Calculated properties

formula & symmetry & case & method & work function [eV] \\
\hline
(11-22)-oriented Hf2Sc3Si3 surface & P6_3/mcm & - & DFT-r2SCAN & 3.69 \\
(101)-oriented TaScGe surface & Pnma & - & DFT-r2SCAN & 3.70 \\
(111)-oriented In2PtPd surface & P4/mmm & - & DFT-r2SCAN & 4.51 \\
(011)-oriented Ni3B surface & Pnma & no spin & r2SCAN+rVV10 & 4.89 \\
(110)-oriented Pd6Y2B surface & Fm-3m & - & DFT-r2SCAN & 4.30 \\
(001)-oriented Ga3PtNi2 surface & P2_12_12_1 & no spin & DFT-r2SCAN & 4.42 \\
(201)-oriented Ga6La surface & P4/nbm & - & DFT-r2SCAN & 4.06 \\
(11-20)-oriented AlBe2Co3 surface & P-3m1 & no spin & DFT-r2SCAN & 4.89 \\
(20-21)-oriented Au3Cu2K surface & P6/mmm & - & r2SCAN+rVV10 & 3.80 \\
Hf3Rh2Bi2 & I4/mmm & (001) surface & DFT-r2SCAN & 4.17 \\
CuAl3 & P4/mmm & (103) surface & DFT-r2SCAN & 4.22 \\
(20-21)-oriented CoTc3 surface & P6_3/mmc & - & DFT-r2SCAN & 4.88 \\
Mn4ScN5 & Immm & (011) surface & DFT-r2SCAN & 4.39 \\
(11-23)-oriented Al3VZr2 surface & R-3m & - & DFT-PBEsol & 4.11 \\
(011)-oriented Ti3BO surface & Pnma & - & DFT-r2SCAN & 3.86 \\
(110)-oriented B2 RuSi surface & - & - & DFT-r2SCAN & 4.97 \\
Cu6GaGe & R-3m & (10-10) surface & DFT-r2SCAN & 4.65 \\
ZrIr2Pd2 & Cmmm & (010) surface & DFT-r2SCAN & 4.31 \\
CrRu3 & P63/mmc & (10-10) surface & DFT-r2SCAN & 4.55 \\
(211)-oriented Nb2Lu6C7 surface & Fm-3m & - & DFT-r2SCAN & 3.02 \\
delta′-Ti2N & I41/amd & (001) surface & DFT-r2SCAN & 3.59 \\
(102)-oriented CuNi2Si surface & P4/mmm & no spin & DFT-r2SCAN & 4.98 \\
(105)-oriented Ru2ThSi2 surface & I4/mmm & - & DFT-r2SCAN & 3.63 \\
(0001)-oriented Re3ZnN6 surface & P6_3/mcm & - & DFT-PBEsol & 5.00 \\